DFT results

At the DFT-r2SCAN level, tetragonal La2MgIr4Sn3 in P-4m2, no. 115 shows a density of states at the Fermi energy of 0.58 per eV per atom.
At the r2SCAN+U level, trigonal K2BaMnV2O8 in P-3m1, no. 164 shows an electron effective mass m_n* (density of states) of 3.3 m₀, a conduction-band effective DOS at room temperature of 1.5e+20 cm^-3, a spacing of the two lowest conduction bands in the spin channel of the CBM of 0.00 eV, an exchange splitting between the conduction band minima of the two spin channels of 0.12 eV, a valence-band hole effective mass of 25 m₀ and a density of states effective mass of holes of 17 m₀.
According to DFT-HSE06, trigonal MnScInBr6 in P312, no. 149 has a calculated minimum direct band gap of 3.04 eV.
At the DFT-r2SCAN level, orthorhombic Sc12Co5Bi in Immm, no. 71 shows a total magnetic moment per atom of 0.00 μB per atom.
At the r2SCAN+rVV10 level, orthorhombic Rb2Cd5As4 in Cmcm, no. 63 shows a ratio of bulk to shear moduli (K/G) of 2.37, a longitudinal wave speed c_L of 3.41 km/s, a speed of sound (transverse waves) of 1.77 km/s, a mean sound speed of 1.98 km/s, a θ_Debye of 197 K and a glass limit of κ_lat of 0.43 W/m·K.
At the DFT-r2SCAN level, cubic Zr3V3N in Fd-3m, no. 227 shows a formation enthalpy of -0.58 eV atom⁻¹.
According to r2SCAN shifted to the HSE06 gap, monoclinic Na2Ni2PaS4 in C2/m, no. 12 has a refractive index in the long-wavelength limit of 3.37, an electronic contribution to the dielectric constant of 11.4, a refractive index at 589 nm of 3.07, a double refraction at long wavelengths of 1.166, a birefringence at a wavelength of 589 nm of 0.676 and a direct-transition absorption onset at α = 1 × 10⁴ cm⁻¹ of 0.90 eV.
At the DFT-r2SCAN level, triclinic Au5In4Al in P1, no. 1 shows an Al 3p orbital occupancy per atom of 2.4 and an occupied Al 3p band centre relative to E_F of -4.23 eV.
At the DFT-r2SCAN level, monoclinic CuMg5O6 in C2/m, no. 12 shows a bulk modulus B_0 of 166 GPa.
At the DFT-HSE06 level, orthorhombic LaMnInS3 in Pnma, no. 62 shows a calculated minimum direct band gap of 2.15 eV.
According to r2SCAN+U, Ba3MnMo2O9 in C2 has an elastic modulus c11 of 234 GPa, an elastic modulus c12 of 85.0 GPa, an elastic modulus c13 of 79.5 GPa, an elastic modulus c22 of 235 GPa, an elastic modulus c23 of 79.8 GPa and an elastic modulus c33 of 232 GPa.
According to r2SCAN+rVV10, alpha-HIO3 has a ratio of bulk to shear moduli (K/G) of 1.37, a longitudinal wave speed c_L of 3.43 km/s, a speed of sound (transverse waves) of 2.09 km/s, a mean sound speed of 2.30 km/s, a θ_Debye of 300 K and a glass limit of κ_lat of 0.81 W/m·K. When HIO3 (P212121) is measured, the longitudinal speed of sound is 2.4 km/s (α, single crystal).